{"compound": "LaScPt2Zn2", "space_group": "P-3m1", "method": "r2SCAN meta-GGA", "magnitude of the Sc quadrupole coupling constant [MHz]": 8.44, "highest zero-field quadrupole resonance frequency of the Sc nuclei [MHz]": 1.81, "electric field gradient Vzz at Zn [×10²¹ V/m²]": 8.25, "zinc electric field gradient (EFG) asymmetry parameter": 0.00, "magnitude of the Zn quadrupole coupling constant [MHz]": 24.3, "highest zero-field quadrupole resonance frequency of the Zn nuclei [MHz]": 7.30}
{"compound": "EuCu4Al8", "space_group": "I4/mmm", "method": "r2SCAN meta-GGA", "magnitude of the Cu quadrupole coupling constant [MHz]": 12.3, "highest zero-field quadrupole resonance frequency of the Cu nuclei [MHz]": 6.69}